DFT results

At the r²SCAN level, bismuth dissolved at low concentration in C40 titanium disilicide shows a dilute heat of solution of Bi of 2.19 eV, a solution energy of Bi at the solubility limit of 2.19 eV and a ΔV<sub>rel</sub>(Bi) of 14.2 Å^3.

At the r²SCAN level, bismuth dissolved at low concentration in rhombohedral TaNbC<sub>2</sub> [No. 166] shows a dilute heat of solution of Bi of 6.21 eV, a solution energy of Bi at the solubility limit of 6.21 eV and a ΔV<sub>rel</sub>(Bi) of 9.9 Å^3.

According to r²SCAN, bismuth dissolved at low concentration in tetragonal MnCoGe<sub>4</sub> [No. 87] has a dilute heat of solution of Bi of 1.27 eV, a solution energy of Bi at the solubility limit of 1.27 eV and a ΔV<sub>rel</sub>(Bi) of 13.9 Å^3.

According to r²SCAN, bismuth dissolved at low concentration in rhombohedral ScTiN<sub>2</sub> [No. 166] has a dilute heat of solution of Bi of 5.58 eV, a solution energy of Bi at the solubility limit of 5.58 eV and a ΔV<sub>rel</sub>(Bi) of 10.8 Å^3.

At the r²SCAN level, bismuth dissolved at low concentration in monoclinic Hf<sub>6</sub>CN<sub>5</sub> [No. 12] shows a dilute heat of solution of Bi of 5.70 eV, a solution energy of Bi at the solubility limit of 5.70 eV and a ΔV<sub>rel</sub>(Bi) of 9.2 Å^3.

According to GGA-PBEsol, bismuth dissolved at low concentration in rhombohedral YHfN<sub>2</sub> [No. 166] has a dilute heat of solution of Bi of 3.66 eV, a solution energy of Bi at the solubility limit of 3.66 eV and a ΔV<sub>rel</sub>(Bi) of 4.8 Å^3.

At the r²SCAN level, bismuth dissolved at low concentration in MnP-type palladium monosilicide [No. 62] shows a dilute heat of solution of Bi of 1.84 eV, a solution energy of Bi at the solubility limit of 1.84 eV and a ΔV<sub>rel</sub>(Bi) of 14.3 Å^3.

At the r²SCAN level, a dilute Bi solute in YZrN2 [R-3m] shows a dilute heat of solution of Bi of 4.16 eV, a solution energy of Bi at the solubility limit of 4.16 eV and a ΔV<sub>rel</sub>(Bi) of 4.4 Å^3.

According to r²SCAN, a dilute Bi solute in Hf2Zr2N3 [C2/m] has a dilute heat of solution of Bi of 4.46 eV, a solution energy of Bi at the solubility limit of 5.32 eV and a ΔV<sub>rel</sub>(Bi) of 11.0 Å^3.

According to r²SCAN, bismuth dissolved at low concentration in orthorhombic MnFe<sub>2</sub>Ge<sub>3</sub> [No. 65] has a dilute heat of solution of Bi of 1.03 eV, a solution energy of Bi at the solubility limit of 1.03 eV and a ΔV<sub>rel</sub>(Bi) of 10.8 Å^3.

According to r²SCAN, bismuth dissolved at low concentration in hexagonal Zr<sub>3</sub>GaC<sub>2</sub> [No. 194] has a dilute heat of solution of Bi of -1.29 eV, a solution energy of Bi at the solubility limit of -0.81 eV and a ΔV<sub>rel</sub>(Bi) of 5.4 Å^3.

According to r²SCAN, bismuth dissolved at low concentration in monoclinic NiPdSi<sub>2</sub> [No. 11] has a dilute heat of solution of Bi of 1.86 eV, a solution energy of Bi at the solubility limit of 1.86 eV and a ΔV<sub>rel</sub>(Bi) of 14.7 Å^3.